{"compound": "SrLi2SiTe4", "space_group": "I-42m", "system": "+0.8% biaxial strain in the (001) plane", "method": "MACE-MPA-0 (machine-learned potential)", "V/N [Å3/atom]": 30.3}
{"compound": "CuPtCd4", "space_group": "P4/mmm", "method": "HSE06", "V/N [Å3/atom]": 21.4}
{"compound": "TaNi2Si2", "space_group": "I4/mmm", "method": "HSEsol", "V/N [Å3/atom]": 12.3}
{"compound": "La2Sc4In3Ga3", "space_group": "I4/mmm", "method": "PET-OMat-S (machine-learned potential)", "V/N [Å3/atom]": 23.4}
{"compound": "Na2MgZnSTe2", "space_group": "Cm", "method": "r²SCAN", "V/N [Å3/atom]": 27.1}
{"compound": "CdZn3SeTe3", "space_group": "R3m", "system": "at p = 2 GPa", "method": "BEEF-vdW", "V/N [Å3/atom]": 29.0}
{"compound": "SnGe4SSe4", "space_group": "R3m", "method": "LDA", "remark": "doubtful: it relaxed to a cell whose proportions differ from the given one's by over 8%", "V/N [Å3/atom]": 21.8}
{"compound": "Rb2LiIrI4Br2", "space_group": "C2/m", "method": "r2SCAN+SOC", "V/N [Å3/atom]": 35.8}
{"compound": "ThOHCl", "space_group": "R-3m", "method": "r2SCAN+D3(BJ)", "V/N [Å3/atom]": 16.8}
{"compound": "NaMgBi", "space_group": "F-43m", "method": "AM05", "V/N [Å3/atom]": 29.7}
{"compound": "ZrAuAl", "space_group": "F-43m", "system": "+2% biaxial strain in the (001) plane", "method": "WC", "V/N [Å3/atom]": 20.9}
{"compound": "CsMgAuS2", "space_group": "Cmme", "method": "MACE-MPA-0 (machine-learned potential)", "V/N [Å3/atom]": 29.2}